With scalar-relativistic LDA, we obtain for a free pair of neutral lutetium atoms (energy: CM frame, scattering: classical, potential: repulsive part, state: lowest found) (remark: not checked against measurements) a momentum-transfer cross section (at 100 eV) of 5.00 Å², a momentum-transfer cross section (at 300 eV) of 3.34 Å², a momentum-transfer cross section (at 1000 eV) of 2.04 Å² and a momentum-transfer cross section (at 3000 eV) of 1.22 Å².